First-principles data

We ran rev-vdW-DF2 on the band of the bend of OH bonded to Si (the 2nd highest in wavenumber of 3 such; one mode per cell) at the reacting site after the step O-SiH2I* + H2O → O-SiH2(OH)* + HI (earlier: SiH2I2 binds at O-H and loses I as HI) on hydroxylated (101) face of α-cristobalite SiO2 with 4.9 OH nm⁻² present as single silanols (supercell cross-section 1.6 nm²) (remark: not checked against measurements; the product may have lower forms) and found that its infrared intensity (per cell, field normal to the surface) is 18 km/mol.
We ran DFT (PBEsol) on the band of the bend of SiH bonded to three Si (2 modes per cell) at the reacting site before the step SiH2Cl* → SiH* + HCl(g) (at two bonded surface atoms (Ge-SiH2Cl and Ge-H)) on Si(110) covered with hydrogen except at the reacting site (supercell cross-section 1.3 nm²) (remark: not checked against measurements) and found that its infrared intensity (per cell, field normal to the surface) is 1.3 km/mol.